DFT results

Within DFT (r2SCAN), a Si dangling bond (backed by two O and one Si) with added CH3 near the interface of SiO2 on Si(110) (1.4 Å into the amorphous SiO2 from interface 1) (remark: one site in one model; the site was built around H, so may be tight; a lower structure may be missing; not checked against measurements) is found to have a passivation reaction energy (negative if exothermic) exchanging atoms with graphite and H2 molecules (Fermi level at mid-gap of Si) of -2.10 eV and an energy of the passivation reaction consuming CH₄ and liberating 1/2 H₂, for a Fermi level in the middle of the Si gap (negative values exothermic) of -0.86 eV.